formula; symmetry; system; method; remark; E_f [eV]
InGa2AlAs4; I-4; neutral Ga-on-Al antisite, 32-atom supercell, referenced to the pure elements; HSE; doubtful: it includes the strain energy of another functional's geometry; 0.33
Rb2TeBr4I2; I4/m; neutral I vacancy, 36-atom cell, from the pure elements; LDA; doubtful: it includes the strain energy of another functional's geometry; 1.72
Mg2NiAu4; I4/mmm; neutral vacant Ni site, 28-atom supercell, referenced to the pure elements; SOGGA; -; 1.22
H3SBr; R3m; neutral vacant S site, 35-atom supercell, referenced to the pure elements; vdW-DF-cx; doubtful: the cell isn't fully relaxed; 1.61
La2AgSi; P21/m; neutral Si self-interstitial, 32-atom supercell, referenced to the pure elements; r²SCAN; -; -0.19
Ta2NbRu4Co5; Pm; neutral vacant Co site (next to 4 Co, 2 Nb, 4 Ru and 2 Ta), 24-atom supercell, referenced to the pure elements; r²SCAN; -; 1.88
Ba2ScP2; C2/c; neutral vacant Ba site, 30-atom supercell, referenced to the pure elements; BLYP; doubtful: it includes the strain energy of another functional's geometry; 0.70
Y3Fe2Co6Ni; C2/m; neutral Y-on-Co antisite, 36-atom supercell, referenced to the pure elements; r²SCAN+rVV10; doubtful: it includes the strain energy of another functional's geometry; 2.19